First-principles data

Formula; System; Theory; Remark; EB(O 1s) (adsorbate-free surface E_vac = 0, calibrated to one experimental line) [eV]; ΔBE(O 1s) vs. the substrate peak [eV]
ZrO₂(1̄11) (monoclinic, hydroxylated, bridging OH at 4.5 nm⁻²); "surface O atom (bonded to H and Zr; accepting an H bond from O; 0.4 Å above the adsorbate-free surface's top heavy atom) beside intact adsorbed SiH(NMe2)3, adsorbate coverage of 0.75 per nm²"; PBEsol ΔSCF on r²SCAN+rVV10 geometries; "its lab check passed, but had no case like this; a bond of the surface opens"; 535.45; 0.62
low-cristobalite SiO₂ (101) facet terminated by single silanols at 4.9/nm²; "O atom (in C4H10InO3; bonded to O and In; accepting an H bond from O) of the adsorbed product of the step O-InEt2* + O3 → O-InEt(OOOEt)* (earlier: InEt3 binds at O-H and loses Et as C2H6), adsorbate coverage of 0.61 per nm²"; HSE06 ΔSCF on r²SCAN+rVV10 geometries; "its lab check passed, but had no case like this; the product may have lower forms"; 537.87; -0.09